When a neutral Si vacancy in Hf2NbSiC4 [Pmc21] (32-atom cell, from the pure elements) is calculated with r²SCAN, the formation energy is 3.62 eV. When tetragonal TbCuSb2(100) surface [No. 129] (4.3 Å film) is calculated with GGA-PBEsol, the density of states within about 0.2 eV of the Fermi level is 2.066 states/eV per atom, the spin polarisation near the Fermi level is -80.86 % and the largest spin moment on one atom is 5.696 μB. When cadmium at the gold position in hexagonal BaAuCu [No. 187] (1 in 8) is calculated with HSE06 (remark: doubtful), the substitution energy is 0.93 eV. We ran HSE06 on a two-dimensional structure of In4S5Br (close pair) (remark: doubtful) and found that its electron affinity is 4.25 eV. When Ru2CoCu2Al5 [P4mm] is calculated with GGA-PBEsol, the density of states within about 0.4 eV of the Fermi level is 0.431 states/eV per atom, the spin polarisation near the Fermi level is 0.47 % and the largest spin moment on one atom is 0.226 μB. We ran BEEF-vdW on a two-dimensional structure of rhombohedral ZnPS3 [No. 148] (4 layers) and found that its ionization energy is 6.48 eV. We ran AM05 on Al4N2AsP [Cc] (remark: doubtful: it includes the strain energy of another functional's geometry) and found that its energy of mixing from Al2NP and Al2NAs in the Pmn21 structure is 3.437 meV/atom. We ran N12 on cubic PtIn2(311) surface [No. 225] (3.8 Å film) and found that its work function is 3.50 eV.